First-principles data

compound; system; theory; remark; result
reaction Mo(N(CH3)2)4* + H* → Mo(N(CH3)2)3* + HN(CH3)2* on Mo(110) precovered with 11.4 H per nm²; 1.75 nm² cell; r²SCAN+rVV10//rev-vdW-DF2; the same calculation in rev-vdW-DF2 missed its lab check on clean surfaces' barriers; activation energy relative to the separately adsorbed reactants 1.52 eV
fluorine-assisted abstraction NH3* + F* → NH2* + HF* on Ir(111) precovered with 7.8 F per nm²; 1.03 nm² cell; r²SCAN+rVV10//rev-vdW-DF2; "the same calculation in rev-vdW-DF2 missed its lab check on clean surfaces' barriers; a lower path, on which other bonds change too, may exist"; "activation energy relative to the separately adsorbed reactants 1.94 eV; ΔEa,app (covered − clean), with gas-phase reference states -0.44 eV"
Rh(111) surface reaction step AlH3(s) + RhCl3(s) → AlH3Cl(s) + RhCl2(s), with (s) denoting an adsorbed surface species; -; optB88-vdW//rev-vdW-DF2; "the same calculation in rev-vdW-DF2 missed its lab check; the barrier may be far too high, as the path may not begin at the reactant's lowest pose"; activation energy relative to the separately adsorbed reactants 0.48 eV
reaction Ru(acac)2(CO)2* + H* → Ru(acac)(CO)2* + Hacac* on Ru(10-15); Hacac: acetylacetone (enol), acac: acetylacetonate; optB88-vdW//rev-vdW-DF2; "the same calculation in rev-vdW-DF2 missed its lab check; a lower path, on which other bonds change too, may exist; only an estimate, as no saddle converged"; activation energy relative to the separately adsorbed reactants 0.70 eV